Calculated properties

Crystal, Space group, System, Functional, Remark, Result, observed
BaTiO3, #38, -, DFT-PBE, -, "orientationally averaged electronic relative permittivity εr,∞ 5.559; polarization-averaged long-wavelength refractive index 2.358", "refractive index 2.395 (orthorhombic, at 589 nm, least principal value); BaTiO3 (P4mm): electronic permittivity 5.8 (square of refractive index)"
LiCl, #225, at the lattice parameters of LiBr, DFT-PBEsol, -, "orientationally averaged electronic relative permittivity εr,∞ 2.819; polarization-averaged long-wavelength refractive index 1.679; birefringence n∥ − n⊥ relative to the optic axis 0.000", "unstrained LiCl (Fm-3m): electronic permittivity 2.75 (optical), refractive index 1.662 (at 589 nm, 298 K)"
In3GaP4, #215, -, DFT-PBEsol, doubtful, "orientationally averaged electronic relative permittivity εr,∞ 11.77; polarization-averaged long-wavelength refractive index 3.431", -
rock-salt MgSe, Fm-3m, +2.4% biaxial strain in the (111) plane, DFT-PBEsol, -, "orientationally averaged electronic relative permittivity εr,∞ 6.691; polarization-averaged long-wavelength refractive index 2.587; birefringence n∥ − n⊥ relative to the optic axis -0.006", "unstrained MgSe (halite type, Fm-3m): refractive index 2.48 (at 589 nm); unstrained MgSe (rock-salt, Fm-3m): electronic permittivity 5.95"